Simulation summary

| Formula | Case | Functional | Remark | Result |
|---|---|---|---|---|
| Al<sub>2</sub>O<sub>3</sub> (amorphous, 7.2 surface OH per nm²) | surface Al atom (bonded to 5 O, and to F of the adsorbate; 2.1 Å below the adsorbate-free surface's top heavy atom) beside intact adsorbed CH2F2, coverage 0.90 × 10¹⁴ cm⁻² | PBEsol ΔSCF on r2SCAN+rVV10 geometries | its lab check passed, but had no case like this; one small patch, and a learned potential made the glass; the surface is metastable, as it has a lower form; its calibration, in a metal, may not carry over | Al 2p3/2 XPS binding energy referred to the vacuum level of the surface before adsorption and calibrated to a single measured peak 79.81 eV |
| bare NiAl (110) substrate | surface Al atom (bonded to 6 Ni and 3 Al, and to F of the adsorbate; 0.2 Å above the adsorbate-free surface's top heavy atom; one of 4 alike) beside intact adsorbed WF6, coverage 1.08 × 10¹⁴ cm⁻² | RPBE ΔSCF on r2SCAN+rVV10 geometries | its lab check passed, but had no case like this; partly dissociated, with a bond stretched by over 18%; may be in another magnetic state; its calibration, in a metal, may not carry over; at best metastable, as a reacted form is lower | Al 2p3/2 BE (vs. E<sub>F</sub>, one-point calibration to experiment) 72.94 eV |
| bare RuAl(110) | surface Al atom (bonded to 6 Ru and 4 Al, and to Cl of the adsorbate; level with the adsorbate-free surface's top heavy atom) beside adsorbed atomic Cl, coverage 1.00 per nm² | PBEsol ΔSCF on r2SCAN+rVV10 geometries | its lab check passed, but had no case like this; its calibration, in a metal, may not carry over | Al 2p3/2 BE (vs. E<sub>F</sub>, one-point calibration to experiment) 72.32 eV |
| clean Al(111) | surface Al atom (bonded to 6 Al, and to Cl and Mo of the adsorbate; 0.3 Å above the adsorbate-free surface's top heavy atom) beside the adsorbed product of the step MoCl5 → MoCl4* + Cl*, coverage 0.91 × 10¹⁴ cm⁻² | RPBE ΔSCF on r2SCAN+rVV10 geometries | its lab check passed, but had no case like this; the product may have lower forms | Al 2p3/2 BE (vs. E<sub>F</sub>, one-point calibration to experiment) 73.19 eV; Al 2p3/2 relative binding energy (substrate line set to zero) 0.55 eV |
| clean Ir(111) | Al atom (bonded to 3 Cl, and to Ir of the surface) of intact adsorbed AlCl3, coverage 0.98 × 10¹⁴ cm⁻² | RPBE ΔSCF on r2SCAN+rVV10 geometries | its lab check passed, but had no case like this; its calibration, in a metal, may not carry over | Al 2p3/2 BE (vs. E<sub>F</sub>, one-point calibration to experiment) 73.49 eV |
| Si(100)-(2×1), with one H on each dimer atom | Al atom (in C6H19AlN3; bonded to 3 N, and to Si of the surface) of reacted Al(NMe2)3 (turned into C6H19AlN3 (with H from the slab, on Si)), coverage 0.85 per nm² | HSE06 ΔSCF on r2SCAN+rVV10 geometries | its lab check passed, but had no case like this; its calibration, in a metal, may not carry over; other products may be lower | Al 2p3/2 XPS binding energy referred to the vacuum level of the surface before adsorption and calibrated to a single measured peak 77.46 eV |
| AlN(10-10), with one OH on each top Al and one H on each top N | surface Al atom (bonded to O and 3 N; 1.6 Å below the surface's top heavy atom; one of 6 alike) | r2SCAN ΔSCF on r2SCAN+rVV10 geometries | its lab check passed, but had no case like this; the surface is metastable, as it has a lower form; its calibration, in a metal, may not carry over | Al 2p3/2 binding energy (referenced to the vacuum level, calibrated to one measured line) 78.50 eV |
| hydroxylated α-cristobalite SiO<sub>2</sub>(101) (single silanols, 4.9 OH/nm²) | Al atom (in C2H7AlN; bonded to N and C, and to 2 O of the surface) of the adsorbed product of the step O-AlEt2* + NH3 → O-AlEt(NH2)* + C2H6 (earlier: AlEt3 monomer binds at O-H and loses Et as C2H6), coverage 0.61 × 10¹⁴ cm⁻² | HSE06 ΔSCF on r2SCAN+rVV10 geometries | its lab check passed, but had no case like this; its calibration, in a metal, may not carry over; the product may have lower forms | Al 2p3/2 XPS binding energy referred to the vacuum level of the surface before adsorption and calibrated to a single measured peak 79.31 eV |